Calculated properties

HSE06 on r²SCAN geometries run on amorphous phase of In-Ga-Zn-O with 2:1:2 cation stoichiometry, O atom (neighbours Zn at 1.95 Å (which has 4 O), In at 2.17 Å (5 O), In at 2.23 Å (6 O), In at 2.23 Å (4 O); 3.13 Å from the defect) at an O vacancy holding one H (charge 0; as H on metal; the missing O was bonded to 2 In and 1 Zn; nearest metals Zn at 1.8 Å, In at 2.1 Å, In at 2.4 Å, Zn at 2.9 Å and Ga at 3.6 Å) (remark: not checked against measurements; a learned potential made the glass; this form is never the stable one in HSE06) finished: isotropic ¹⁷O hyperfine coupling = -45.3 MHz, principal ¹⁷O hyperfine value (smallest in size) = -33.4 MHz, principal ¹⁷O hyperfine value (middle in size) = -33.5 MHz, principal ¹⁷O hyperfine value (largest in size) = -68.9 MHz
HSE06 ΔSCF on r²SCAN geometries run on amorphous InGaZnO4 of low density (5.24 g/cm³), Ga atom (with a share of the trapped electrons; neighbours O at 1.87, 1.89 and 1.92 Å; nearest metal Zn at 2.46 Å; 3.07 Å from the defect) at interstitial H (charge -1; as a hydroxyl; nearest metals Zn at 2.7 Å, In at 2.7 Å, Ga at 3.0 Å, Ga at 3.1 Å and In at 3.2 Å) (remark: not checked against measurements; a learned potential made the glass; metals trap two of the electrons, and in HSE06 such forms are almost never as stable as charge +1; includes a lasting rearrangement of the glass; without the cell's charged background, about 0.2 eV higher per unit of positive charge) finished: core-level Ga 2p binding-energy shift (relative to its element's mean in the defect-free film) = -0.27 eV
a mean-field microkinetic model on optB88-vdW//rev-vdW-DF2 (worse than guessing on published processes) run on thermal ALD of Ru on Ru(0001) from RuOF4, then SiH(CH3)3, doses: 10 Pa for 2 s then 100 Pa for 10 s, with 5 s purges (remark: this model missed its lab check; some by-products' volatility is assumed; no growth of Ru, with solid C favoured; that may be false, as this functional puts deposition too far uphill; not yet steady) finished: net Ru growth per cycle (200 °C) = 0.00 atoms/nm²
HSE06-D3(BJ)//r²SCAN+rVV10 run on amorphous SiO2 surface bearing 4.1 OH groups per nm², (1,3-cyclohexadiene)(p-cymene)ruthenium adsorbed on a full inhibitor layer of bis(dimethylamino)dimethylsilane (bound by SiMe2(NMe2)2 + H* → SiC4H12N* + C2H7N; 2.1 per nm²), less one molecule per cell,, 1.45 nm² supercell (remark: not checked against measurements; one patch of a glass that a learned potential made; the reference layer relaxed to a lower form; the slab has a lower form) finished: molecular adsorption energy (negative if bound) = -1.04 eV
ωB97M-V//ωB97X-D3(BJ) run on gas-phase dissociative electron attachment e⁻ + MgCl(OEt) → MgCl + OEt⁻ (remark: not checked against measurements) finished: thermochemical threshold energy at 0 K = 2.47 eV
ωB97M-V/SMD//B3LYP-D4 run on intermediate in the aqueous oxidation of the In-As bond of In(OH)2(H2O)-AsH2 (a cluster model of InAs) by HO2⁻, 3 further explicit waters, etchant at 1 mol/L, multistep oxidation; at this point: with the bond whole and no new group other than water on the metal after the oxidant has split finished: In-As Wiberg bond order (bond to the leaving group) = 0.33, intrinsic atomic orbital charge on the central In = 1.45 e, intrinsic atomic orbital charge on the leaving As = 0.70 e
r²SCAN+rVV10 run on otherwise H-covered Si(110), band of the scissor of SiH2 bonded to Cl and Si (one mode per cell) at the reacting site after the step SiH2Cl2(g) → SiH2Cl* + Cl* (at two bonded surface atoms (bare Si and bare Si)), 1.3 nm² cell (remark: the product may have lower forms) finished: harmonic wavenumber = 920 cm-1, harmonic wavenumber with D in place of H = 664 cm-1
PBE0-D3(BJ)//ωB97X-D3(BJ) run on gas-phase reaction e + RhO(OH)2 → Rh(OH)2 + O⁺ + 2e (remark: not checked against measurements) finished: thermochemical threshold energy at 0 K = 17.60 eV
transition-state theory on RPBE with PBEsol's prefactor run on a single Cu adatom at a B step (with a triangular microfacet), with W in every second site of its edge, of Cu(111) (remark: the same calculation in r2SCAN+rVV10 missed its lab check on barriers; the adatom is partly embedded, or the surface buckles under it; the added element's arrangement is assumed) finished: rate per path of hopping along the step's foot (25 °C) = 18000 s⁻¹, rate per path of hopping along the step's foot (100 °C) = 850000 s⁻¹, rate per path of hopping along the step's foot (250 °C) = 6.9e+07 s⁻¹, rate per path of hopping along the step's foot (400 °C) = 7.9e+08 s⁻¹
detailed balance with unit sticking on optB88-vdW//rev-vdW-DF2 run on MoH2Cp2 adsorbed on Si-terminated Mo3Si(110) (remark: the same calculation in rev-vdW-DF2 missed its lab check on binding energies) finished: log10 of the desorption rate constant in s⁻¹ (200 °C) = 2.3, log10 of the desorption rate constant in s⁻¹ (300 °C) = 5.0, log10 of the desorption rate constant in s⁻¹ (400 °C) = 6.9
r²SCAN-D4/SMD//B3LYP-D4 run on reaction Si(OH)(CH3)3 + HF → CH4 + SiF(OH)(CH3)2 in aqueous solution, in pure water, 1 M undissociated molecules, continuum solvation only (remark: checked against only a few measurements; the continuum hydrates HF too weakly) finished: Gibbs energy of reaction at 25 °C = -154.1 kJ/mol
RPBE ΔSCF on r²SCAN+rVV10 geometries run on Mo(110)-(2×1) with 0.5 ML of O in threefold hollow sites, C atom (bonded to 3 H and C; one of 2 alike) of intact adsorbed acetone, θ = 0.89 nm⁻² (remark: not checked against measurements) finished: core-level C 1s binding-energy shift (relative to C bonded to 3 H and C in gaseous acetone, after adding the adsorbate-free surface's work function) = -0.83 eV
r2SCAN meta-GGA run on Al3Sc (space group Pm-3m), dissolved Ag, rich limits set by the pure elements or spontaneous vacancies, ignoring other compounds (remark: this method missed its lab check) finished: equilibrium activation energy of diffusion by Al vacancies, from its most stable site (Al-rich) = 2.68 eV, equilibrium activation energy of diffusion by Al vacancies, from its most stable site (Sc-rich) = 2.03 eV
PBEsol (partly with r²SCAN force constants) + T-matrix and Boltzmann transport run on zinc-blende AlP (space group F-43m), Be on Al's site, charge -1, no free-carrier scattering, 1e20 defects/cm³ (remark: the same calculation in r2SCAN missed its lab check on dopants that give free carriers) finished: mean phonon-defect scattering rate from the mass change alone (1 THz) = 0.018 ns⁻¹, mean phonon-defect scattering rate from the mass change alone (1.5 THz) = 0.098 ns⁻¹, mean phonon-defect scattering rate from the mass change alone (2 THz) = 0.35 ns⁻¹, mean phonon-defect scattering rate from the mass change alone (3 THz) = 3.0 ns⁻¹, mean phonon-defect scattering rate from the mass change alone (4 THz) = 15 ns⁻¹, mean phonon-defect scattering rate from the mass change alone (6 THz) = 59 ns⁻¹
r2SCAN meta-GGA run on Al1 N1 Ti2 (space group P6_3/mmc), V_Ti–H complex (remark: not checked against measurements) finished: log10 of the vacancies per host atom needed to trap half of the H (100 °C) = -5.6, log10 of the vacancies per host atom needed to trap half of the H (400 °C) = -3.3, log10 of the vacancies per host atom needed to trap half of the H (800 °C) = -2.1
HSE06 hybrid DFT run on rhombohedral YOF (space group R-3m), interstitial Si (remark: this charge state isn't settled) finished: distance from the Si atom to its nearest neighbour, O (charge +2) = 1.71 Å, distance from the Si atom to its nearest neighbour, O (charge 0) = 1.77 Å, distance from the Si atom to its nearest neighbour, O (charge -2) = 1.77 Å, distance from the Si atom to its nearest neighbour, O (charge -3) = 1.77 Å
BEEF-vdW on rescaled rev-vdW-DF2 geometries run on Si substituting for one Pd atom at a depth of 3.9 Å in Pd(100) (remark: the same calculation in rev-vdW-DF2 missed its lab check on pure metals) finished: substitution energy (Si taken from solid Si, Pd returned to solid Pd) = -1.80 eV
transition-state theory on RPBE with r²SCAN+rVV10's prefactor run on single ruthenium adatom on iridium (111) subjected to 3% in-plane biaxial compression (remark: not checked against measurements) finished: rate per path of hopping in the easiest direction (25 °C) = 1.4e+09 s⁻¹, rate per path of hopping in the easiest direction (100 °C) = 6.1e+09 s⁻¹, rate per path of hopping in the easiest direction (250 °C) = 3.2e+10 s⁻¹, rate per path of hopping in the easiest direction (400 °C) = 8e+10 s⁻¹
HISS run on N_O in amorphous In-Zn oxide (In:Zn = 2:1), O site originally coordinated by four In atoms at 2.10, 2.18, 2.26 and 2.26 Å (remark: a learned potential made the glass; not checked against measurements, and a related check on crystals missed; one site in one model) finished: transition level below conduction band (+1/-1) = 0.51 eV, transition level above valence band (+1/-1) = 2.24 eV
HSE06-D3//r²SCAN+rVV10 run on dicobalt hexacarbonyl tert-butylacetylene adsorbed on bare monoclinic HfO2(-111), coverage 0.76 per nm², reacted: 3 of its O on 1 Hf, 1 of its Co on 1 O, rearranged, and in the adsorbate 1 Co-C bond opened and 1 C-C and 2 Co-C bonds formed (remark: not checked against measurements; other products may be lower) finished: reactive adsorption energy from the gas (negative if exothermic) = -2.54 eV
CCSD(T)//ωB97X-D3(BJ) run on gas-phase dissociative electron attachment e⁻ + BMe2(NMe3) → BMe2⁻ + NMe3 (remark: not checked against measurements) finished: thermochemical threshold energy at 0 K = 0.96 eV
ωB97M-V/C-PCM//B3LYP-D4 run on oxidative attack of H2O2 on the Si–Si bond of Si(OH)3–SiH3 (a cluster representing silicon) in water, 1 further explicit water, etchant at 1 mol/L, multistep oxidation (remark: this method missed its lab check) finished: Gibbs energy barrier at 25 °C (largest rise from the reactants or any minimum reached first) = 111.7 kJ/mol, log10 of the Eyring rate per bond in s⁻¹ (25 °C, 1 mol/L of etchant) = -6.8
PBEsol ΔSCF on r²SCAN geometries run on amorphous HfO2 capacitor with TiN(001) electrodes and 5.2 excess O atoms per nm², Ti atom (bonded to 5 N at 2.05 to 2.16 Å and 1 Cl at 2.43 Å; bonded to the added Cl; in the electrode's outer plane) at interstitial Cl (2.3 Å into the amorphous HfO2 from the electrode's outer plane) in a stack (remark: atoms' shifts narrowly missed their lab check; one small model of the interface; the stack has a lower, rebuilt form; includes a wider rearrangement of the stack) finished: core-level Ti 2p3/2 binding energy (from the Fermi level, calibrated to one measured line) = 456.03 eV, core-level Ti 2p binding-energy shift (relative to the mean line inside the electrode without the defect) = 0.52 eV, initial-state part of the Ti 2p shift (relative to the mean line inside the electrode without the defect) = 0.40 eV, final-state (screening) part of the Ti 2p shift (relative to the mean line inside the electrode without the defect) = 0.12 eV
HSE06 on r²SCAN+rVV10 geometries run on polar orthorhombic (Pca21) ZrO2 with Ce on 6.25% of the cation sites, with the dopants filling adjacent cation planes in turn, normal to the polar phase's c axis, stress-free, Zr30Ce2O64 cell (remark: not checked against measurements) finished: calculated band gap (counting any defect levels) = 3.99 eV
ωB97M-V//ωB97X-D3(BJ) run on the gas-phase dissociative electron attachment e⁻ + HiPr-amd → (CH3)2CHNC(CH3)NH⁻ + iPr, parent molecule: N,N'-diisopropylacetamidine (remark: not checked against measurements) finished: thermochemical threshold energy at 0 K = 1.43 eV
ωB97M-V without VV10//ωB97X-D3(BJ) run on gaseous IrCp(NCMe), name: (acetonitrile)(cyclopentadienyl)iridium finished: dipole moment = 5.42 D
LAK + Boltzmann transport with a constant mean free path run on B2 Ba1 Rh2 (space group I4/mmm), r2SCAN-relaxed structure (remark: not checked against measurements) finished: transverse orbital magnetoresistance Δρ/ρ (averaged over three axes, with field times mean free path at 100 T nm) = 2.6 %, transverse orbital magnetoresistance Δρ/ρ (averaged over three axes, with field times mean free path at 1000 T nm) = 68 %, longitudinal orbital magnetoresistance Δρ/ρ (averaged over three axes, with field times mean free path at 100 T nm) = 0.83 %, longitudinal orbital magnetoresistance Δρ/ρ (averaged over three axes, with field times mean free path at 1000 T nm) = 11 %
r2SCAN meta-GGA run on amorphous Ga-Zn-O with Ga:Zn = 1:5, Zn atom (bonded to 5 O; 3.81 Å from the defect) at an O vacancy holding one H (charge +1; as H on metal; the missing O was bonded to 1 Ga and 2 Zn; nearest metals Ga at 1.9 Å, Zn at 2.0 Å, Zn at 2.6 Å, Zn at 2.8 Å and Zn at 2.9 Å) (remark: not checked against measurements; a learned potential made the glass; includes a lasting rearrangement of the glass; without the cell's charged background, about 0.2 eV higher per unit of positive charge; with the core hole its sign may differ) finished: initial-state Zn 1s binding-energy shift (relative to its element's mean in the defect-free film) = -0.05 eV, initial-state Zn 1s binding-energy shift (relative to the same atom without the defect) = 0.21 eV
LAK on r²SCAN geometries run on amorphous phase of In-Ga-Zn-O with 1:3:2 cation stoichiometry, O atom (neighbours Ga at 1.83 Å (which has 4 O), Zn at 1.91 Å (4 O), In at 2.16 Å (5 O); 2.75 Å from the defect) at an O vacancy holding two H (charge +1; as two H on metals; the missing O was bonded to 1 In, 1 Ga and 2 Zn; nearest metals Ga at 1.7 Å, Zn at 1.9 Å, Zn at 2.3 Å, In at 2.8 Å and Zn at 3.5 Å) (remark: a learned potential made the glass; this form is never the stable one in HSE06) finished: net s spin on the atom (in its PAW sphere) = 0.001 electrons, net p spin on the atom (in its PAW sphere) = 0.022 electrons
r²SCAN ΔSCF on HSE06 geometries run on HfO2/SiO2 dielectric stack on the (001) surface of Si0.75Ge0.25 constrained in plane to the Si lattice constant, Ge atom (bonded to 2 Si at 2.36 to 2.38 Å, 1 Ge at 2.44 Å and 1 Sb at 2.63 Å; bonded to the added Sb; 1.8 Å into the Si0.75Ge0.25 from the Si0.75Ge0.25/SiO2 interface at the channel's lower face) at a Si dangling bond (backed by two Ge and one O) with Sb in place of the Si (charge 0; at the Si0.75Ge0.25/SiO2 interface at the channel's lower face) in a stack (remark: atoms' shifts narrowly missed their lab check; one small model of the interface; the alloy is an ordered stand-in) finished: core-level Ge 2p binding-energy shift (relative to the same atom without the defect) = 0.06 eV
PBE0-D3(BJ)//ωB97X-D3(BJ) run on gas-phase electron-impact dissociative ionization B(SH)2 + e⁻ → SH⁺ + B(SH) + 2e⁻ (remark: not checked against measurements) finished: thermochemical threshold energy at 0 K = 14.11 eV
RPBE//r²SCAN+rVV10 run on clean tungsten (110) surface, reaction Hf(MeCp)2Me2 → HfC13H15* + H* + H* + CH3* (in which further bonds part too; Hf(MeCp)2Me2 = dimethylbis(methylcyclopentadienyl)hafnium), 1.13 nm² supercell (remark: r2SCAN+rVV10 missed its lab check on barriers; a higher saddle may lie on the way; crowded by its periodic images; other bonds change too) finished: transition-state energy (relative to the separated reactants) = 0.84 eV